First-principles data

According to r2SCAN+rVV10//rev-vdW-DF2, CH3CH2OH* → CH2CH2OH* + H* on Ir(111) with 2.5 Me-amd per nm² (1.61 nm² cell, Me-amd: N,N'-dimethylacetamidinate) (remark: the same calculation in rev-vdW-DF2 missed its lab check on clean surfaces' barriers; it binds differently on the clean surface; the clean surface's cell may differ in width) has a transition-state energy relative to that on the clean surface, both referenced to the gas phase of 0.51 eV. At the RPBE//rev-vdW-DF2 level, the reaction CH3OH* → CH2OH* + H* on Ru(10-15) precovered with 0.6 cymene per nm² (1.69 nm² cell, cymene: p-cymene) (remark: the search may have missed a lower arrangement of the layer; the clean surface's cell may differ in width) shows a transition-state energy relative to that on the clean surface, both referenced to the gas phase of 0.16 eV. At the rev-vdW-DF2 level, the reaction Rh(acac)3* → Rh(acac)2* + acac* on Rh(111) precovered with 3.8 CO per nm² (1.57 nm² cell, acac: acetylacetonate) (remark: this method missed its lab check on clean surfaces' barriers; DFT didn't follow the whole path; the clean surface's value is doubtful) shows a transition-state energy relative to that on the clean surface, both referenced to the gas phase of -0.12 eV. According to rev-vdW-DF2, the reaction Mo(PhEt)2* → Mo(PhEt)* + PhEt* on Mo(321) precovered with 0.6 PhEt per nm² (1.67 nm² cell, PhEt: ethylbenzene) (remark: this method missed its lab check on clean surfaces' barriers) has a transition-state energy relative to that on the clean surface, both referenced to the gas phase of 0.28 eV.